{"compound": "Au_i in amorphous HfSiO₄", "system": "q = +2, average of the lowest-energy sites of the cells", "method": "DFT-r2SCAN", "remark": "this method missed its lab check; a learned potential made the glass", "d_NN of Au [angstrom]": 2.09}
{"compound": "cubic BAs", "space_group": "F-43m, No. 216", "system": "B-site Au in the core of the 90° B-core Shockley partial, Burgers vector 1/6⟨112⟩, line along ⟨110⟩, glide plane (111), core structure: glide set, with the double-period reconstruction, one defect per 13.5 Å of line", "method": "DFT-r2SCAN", "nearest-neighbour distance of Au in the bulk, charge state -1 [angstrom]": 2.35, "Löwdin atomic charge on Au in the bulk (q = -1) [e]": 0.70, "Hirshfeld magnetic moment of Au in the bulk in charge state -1 [μ_B]": 0.22}